First-principles data

Within perturbation theory (r2SCAN), AlSb in F-43m (temperature: 300, bands: hse06, carriers: electrons, doping: 19) is found to have an ε_∞ used in AMSET of 10.2. Al3BS6 in Pc, No. 7 was studied in HSE06, where its computed E_g equals 3.59 eV. CdO in F-43m (temperature: 300) was studied in r²SCAN (remark: without scattering by electrons), where its maximum directional lattice thermal conductivity at 300 K from the Boltzmann transport equation with r2SCAN equals 15.72 W m⁻¹ K⁻¹, its isotopically pure average lattice thermal conductivity at 300 K (r2SCAN, BTE) equals 16.28 W m⁻¹ K⁻¹, its BTE-calculated LTC along the a axis at 300 K using r2SCAN equals 15.72 W m⁻¹ K⁻¹, its BTE-calculated b-direction phonon thermal conductivity κ_ph at 300 K in r2SCAN equals 15.72 W m⁻¹ K⁻¹ and its lattice thermal conductivity κ_L in the c direction at 300 K from the phonon BTE with the r2SCAN functional equals 15.72 W m⁻¹ K⁻¹. Within r²SCAN, CoReN2 in P6_3/mmc, No. 194 is found to have a V/N of 9.6 Å³/atom. Within r2SCAN, with independent particles, CaDy3Ni6P6O2 in P4mm is found to have an extinction coefficient k of the film at 193 nm of 1.29 and a 193 nm refractive index (RI) of the film of 2.16. Within HSE06, Na4NiPdC12 in P4/mmm is found to have a V/N of 15.3 Å³/atom. Within r²SCAN, In7SnO12 in R-3 is found to have a ΔH_f of -1.78 eV atom⁻¹. Within r²SCAN, a (110) slab of BeAu2SiTe4 in I-4, No. 82 is found to have a surface energy σ of 0.30 J m⁻². LiGa2TaN4 in Pc, No. 7 was studied in r²SCAN, where its hydrostatic piezoelectric coefficient d_h equals 1.4 pC/N, its maximum shear piezoelectric coefficient equals 7.0 pC/N and its max. thickness-shear k² equals 3.6 %. NaCuSeF in P4/nmm was studied in r2SCAN+rVV10, for the best-conducting or the mean polarisation, where its lowest plasmon energy (best-conducting or mean polarization) equals 1.39 eV. Na3Re4O12 in Im-3 was studied in r²SCAN, where its total magnetic moment per atom equals 0.00 μB/atom. Within r²SCAN, a (10-1) slab of Sc6N5 in C2/m, No. 12 is found to have a surface energy σ of 1.37 J m⁻². Within r²SCAN, boron subarsenide (B6As) is found to have a total magnetic moment per atom of 0.00 μB/atom. Within r2SCAN+rVV10, CdZnAs4 in F222, No. 22 (temperature: 300) is found to have a lattice thermal conductivity κ_L in the c direction at 300 K from the phonon BTE with the r2SCAN functional of 4.90 W m⁻¹ K⁻¹. Within r²SCAN, MgAl3GeN5 in Pmn2_1, No. 31 is found to have a modulus of rigidity (G) of 115 GPa and an E-modulus of 287 GPa. Within HSE06, CaBeTi2O6 in Pmc2_1, No. 26 is found to have a computed E_g of 4.61 eV. K2InGaSn4 in P212121 was studied in perturbation theory (r2SCAN), where its ε_∞ used in AMSET equals 19.6. ScIr3B in Pm-3m, No. 221 was studied in revTPSS, where its total magnetic moment per atom equals 0.00 μB/atom. Within HSE06 with spin-orbit coupling where it matters, Na2CdSiO4 in Pc, No. 7 (carriers: electrons) is found to have a conduction-band effective mass of 0.46 mₑ. Within r2SCAN, from the optical spectrum, Li2Ca6Sc4O11 in P-3m1, No. 164 is found to have a Drude plasma frequency of 2.42 eV. Within r2SCAN+rVV10, a (100) slab of SnGeS2 in P2_1/m, No. 11 is found to have a surface energy σ of 0.25 J m⁻². cuprous ferrite (CuFeO2) in I-4m2, No. 119 was studied in r2SCAN+U, where its modulus of rigidity (G) equals 16 GPa and its E-modulus equals 47 GPa. francium hydride (FrH) in Pm-3m, No. 221 was studied in r²SCAN, where its computed Kane parameter E_p for the transition across the lowest direct bandgap equals 2.73 eV. Bi2MgO4 in P4_2/mbc, No. 135 was studied in r²SCAN, where its ρ equals 7.44 g/cc, its decomposition energy ΔE_d (compound minus competing phases) equals 13 meV per atom and its cohesive energy of the solid equals 4.26 eV atom⁻¹.